Crystal; Symmetry; Case; Method; Result
Ba3TeO6; P21/c; -; r2SCAN; "mass per unit volume 6.38 g/cm³; E_hull (compound itself excluded from the hull) -135 meV atom⁻¹; cohesive energy per atom 5.04 eV per atom"
Pd3CuIn4; Im-3m; (211) surface; r2SCAN; surface energy 0.93 J m-2
YSiS3(0001) slab; R-3; -; r2SCAN; ionization potential (IP) 6.63 eV
Zn2Be3Si5N10; Pc; -; MPB, on r2SCAN with the gap of HSE06; short-wavelength limit of anomalous group-velocity dispersion in a waveguide 495 nm